DFT results

Calculations on CoCp(CO)2 adsorbed on fluorinated α-Al2O3(0001), with 15.3 bridging F per nm² (adsorbed as the whole molecule, 0.73 per square nanometre) with HSE06-D3//r2SCAN+rVV10 (remark: not checked against measurements) yield an adsorption energy E_ads (negative = exothermic) of -0.56 eV.

Calculations on SO2 adsorbed on bare Si(100), with buckled dimers (p(2×2)) (coverage 0.85 per nm², intact) with RPBE-D3//r2SCAN+rVV10 (remark: the same calculation in r2SCAN+rVV10 missed its lab check) yield an adsorption energy E_ads (negative = exothermic) of -2.20 eV.

Calculations on Al(CH3CH(CH2)CH3)2(iPr-amd) adsorbed on Al/Co-terminated CoAl(110) (iPr-amd: N,N'-diisopropylacetamidinate) with optB88-vdW//rev-vdW-DF2 (remark: the same calculation in rev-vdW-DF2 missed its lab check) yield an E_ads (negative if bound) of -1.45 eV and a formation energy ΔEf with respect to solid aluminum and gaseous CH4, NH3 and H2 of 8.67 eV.

With rev-vdW-DF2, we obtain for cyclo[CH2CH2CH2CHCH] adsorbed on Si-terminated C54-TiSi2(111) (remark: this method missed its lab check) an E_ads (negative if bound) of -0.78 eV and a formation energy w.r.t. CH4(g) + H2(g) of 4.03 eV.

With RPBE-D3//r2SCAN+rVV10, we obtain for (3-aminopropyl)triethoxysilane adsorbed on 4H-SiC(0001), with one OH on each top Si atom (adsorbed as the whole molecule, 0.56 per square nanometre) (remark: not checked against measurements; an idealized termination) an adsorption energy E_ads (negative = exothermic) of -1.06 eV.

With RPBE-D3//r2SCAN+rVV10, we obtain for SiMe3(NMe2) adsorbed on bare rutile TiO2(110) (coverage 0.87 per nm², intact) (remark: not checked against measurements; depends on the slab's thickness) an adsorption energy E_ads (negative = exothermic) of -1.11 eV.

With rev-vdW-DF2//r2SCAN+rVV10, we obtain for CO2 adsorbed on α-cristobalite SiO2(101) with 2.4 OSiMe3 and 2.4 OH per nm² (coverage 0.61 per nm², intact) (remark: not checked against measurements; one of several forms of this termination; at best metastable, as a reacted form is lower in r2SCAN+rVV10) an adsorption energy E_ads (negative = exothermic) of -0.32 eV.

With rev-vdW-DF2//r2SCAN+rVV10, we obtain for SiH3(NMe2) adsorbed on bare β-Si3N4(0001) (adsorbed as the whole molecule, 0.67 per square nanometre) (remark: not checked against measurements; the surface is metastable, as it has a lower form; at best metastable, as a reacted form is lower in r2SCAN+rVV10) an adsorption energy E_ads (negative = exothermic) of -2.08 eV.

With RPBE-D3//r2SCAN+rVV10, we obtain for the N adatom on hydroxylated monoclinic ZrO2(-111) with 4.5 bridging OH per nm² (0.75 adsorbates per nm²) (remark: not checked against measurements) an adsorption energy E_ads (negative = exothermic) of -1.53 eV and a ΔE_ads relative to ½ N2(g) of 3.52 eV.

Calculations on the HF/Ru(0001) adsorption system with r2SCAN+rVV10//rev-vdW-DF2 (remark: the same calculation in rev-vdW-DF2 missed its lab check) yield an E_ads (negative if bound) of -0.33 eV.

Calculations on octafluorocyclobutane adsorbed on bare monoclinic HfO2(-111) (adsorbed as the whole molecule, 0.76 per square nanometre) with RPBE-D3//r2SCAN+rVV10 (remark: not checked against measurements) yield an adsorption energy E_ads (negative = exothermic) of -0.22 eV.

With rev-vdW-DF2, we obtain for Al(MeCp) adsorbed on Al/Sc-terminated Al3Sc(111) (remark: this method missed its lab check) an E_ads (negative if bound) of -1.84 eV and a formation energy relative to Al(s), CH4(g) and H2(g) of 5.38 eV.

With r2SCAN+rVV10, we obtain for MeNH2 adsorbed on bare Ge(100), with buckled dimers (p(2×2)) (adsorbed as the whole molecule, 0.78 per square nanometre) (remark: this method missed its lab check) an adsorption energy E_ads (negative = exothermic) of -1.51 eV.

Calculations on the CH3Cl/Mo(111) adsorption system with RPBE//rev-vdW-DF2 (remark: the same calculation in rev-vdW-DF2 missed its lab check) yield an E_ads (negative if bound) of -0.11 eV and a formation energy relative to CH4(g), HCl(g) and H2(g) of 0.83 eV.

Calculations on cyclo-CH2CH2CH2CH2CH2CH2 adsorbed on Ni(111) with rev-vdW-DF2 (remark: this method missed its lab check) yield an E_ads (negative if bound) of -0.60 eV and a formation energy w.r.t. CH4(g) + H2(g) of 3.21 eV.

With RPBE//rev-vdW-DF2, we obtain for the CH2CHCCH/Cu(111) adsorption system (remark: the same calculation in rev-vdW-DF2 missed its lab check) an E_ads (negative if bound) of -0.42 eV and a formation energy w.r.t. CH4(g) + H2(g) of 6.70 eV.